First-principles data

Nb₂CN (R3̄m), neutral N vacancy, 28-atom cell
functional: PBEsol
average DOS within approximately ±0.4 eV of the Fermi level: 0.344 states/eV per atom

TaNb3AsP3 (Cm)
functional: r²SCAN+D3(BJ)-ATM
average DOS within approximately ±0.4 eV of the Fermi level: 0.208 states/eV per atom

GaAlNAs (P3m1), under -1% of biaxial strain in the (0001) plane (on the ordered crystal's own axes)
functional: PBEsol
average DOS within approximately ±0.4 eV of the Fermi level: 0.154 states/eV per atom

WMo₂TaN₄ (P6̄m2)
functional: optB88-vdW
average DOS within approximately ±0.4 eV of the Fermi level: 0.338 states/eV per atom

ordered Ta₀.₅Nb₀.₅Mn₂ (F4̄3m), neutral Nb vacancy, 24-atom cell
functional: PBEsol
average DOS within approximately ±0.4 eV of the Fermi level: 1.392 states/eV per atom
max. atomic spin moment m_s: 0.001 μ_B

LuFe2 (Fd-3m), Zn substituting for Fe, 1 in 16
functional: PBEsol
average DOS within approximately ±0.4 eV of the Fermi level: 0.951 states/eV per atom
degree of spin polarisation around E_F: -13.01 %
max. atomic spin moment m_s: 1.749 μ_B

TiPt₃SSe₇ (Pm)
functional: r²SCAN+D3(BJ)
average DOS within approximately ±0.4 eV of the Fermi level: 0.164 states/eV per atom

HfTa2Ge6 (C222), neutral Ta vacancy, 36-atom cell
functional: PBEsol
average DOS within approximately ±0.4 eV of the Fermi level: 0.313 states/eV per atom

WMo₂TiSe₈ (P6̄m2), neutral Mo vacancy, 36-atom cell
functional: PBE
average DOS within approximately ±0.4 eV of the Fermi level: 0.428 states/eV per atom

ordered Hf₀.₈Zr₀.₂C (C2/m), neutral Hf self-interstitial, 30-atom cell
functional: PBEsol
average DOS within approximately ±0.4 eV of the Fermi level: 0.225 states/eV per atom

B1 ZrN, neutral Zr vacancy, 32-atom cell
functional: PBE
average DOS within approximately ±0.4 eV of the Fermi level: 0.327 states/eV per atom

Si3C2Ge (Imm2), B substituting for C, 25% B
functional: LDA
average DOS within approximately ±0.4 eV of the Fermi level: 0.075 states/eV per atom